Computed values

| formula | space group | theory | remark | ΔH_f [eV per atom] |
|---|---|---|---|---|
| Ti₃VCN₃ | P4mm | PET-MAD-S 1.6 (machine-learned potential) | - | -1.59 |
| BaYbB₂O₆ | R-3 | PBEsol | - | -2.62 |
| PbGa₂Te₄ | Cccm | MS0 | - | -0.30 |
| MgSnSe₂ | P-3m1 | LDA | - | -0.78 |
| A15 Zr3Sn | Pm-3n | SevenNet-l3i5 (machine-learned potential) | - | -0.37 |
| ordered LuCl₁.₅I₁.₅ | P-6 | HSE06 | doubtful: it includes the strain energy of another functional's geometry | -1.93 |
| Li₃NbS₃Te | R3m | HSE06 | doubtful: it includes the strain energy of another functional's geometry | -1.16 |
| ordered Mg₀.₂Cd₀.₈S₀.₄Se₀.₆ | Imm2 | r²SCAN | - | -0.94 |
| ordered Hf₀.₅Ti₀.₅SiO₄ | I-4m2 | PBEsol | - | -3.05 |
| Pd6AgAu3Sn2 | Cm | LDA | - | -0.34 |
| BaNaN | I4mm | SevenNet-l3i5 (machine-learned potential) | - | 0.33 |
| Mg₃V₂O₈ | R-3m | r2SCAN+rVV10 | - | -2.86 |